Computed values

[rev-vdW-DF2] pseudomorphic Rh on clean TaC(100) (remark: the same calculation in r2SCAN+rVV10 missed its lab check on wetting): energy per atom to add monolayer 1 from the unstrained bulk metal (negative if it wets) = 0.43 eV, energy per atom to add monolayer 2 from the unstrained bulk metal = 0.61 eV, energy per atom to add monolayer 3 from the unstrained bulk metal = -0.12 eV, change in surface energy from the first monolayer, against the bulk metal = 0.70 J/m², binding energy per atom of the first monolayer against free atoms (positive if bound) = 5.68 eV
[r2SCAN meta-GGA] a-InGaZnO (In:Ga:Zn = 1:2:1), O atom (bonded to 1 In, 1 Ga and 1 Zn at 1.84 to 2.07 Å), undefected host, quenched structure no. 2 (remark: such values missed their lab check; a learned potential made the glass): quadrupole coupling C_Q of ¹⁷O = 4.78 MHz, field-gradient asymmetry η = 0.27
[ωB97M-V//r²SCAN+rVV10] fluorinated monoclinic ZrO2(-111), with 18.0 F per nm², ligand transfer F* + BCl3 → Cl* + BFCl2, which hands Cl to a top Zr atom (originally bonded to 5 F and 3 O), 1.33 nm² cell (remark: not checked against measurements; includes a rearrangement after desorption; the starting site has a lower form; the surface is metastable, as it has a lower form): desorption energy of the gaseous product = -0.08 eV
[ωB97M-V//ωB97X-D3(BJ)] the gas-phase dissociation Te(CF3)Cl → Te(CF3) + Cl (remark: not checked against measurements): bond dissociation energy at 0 K = 2.54 eV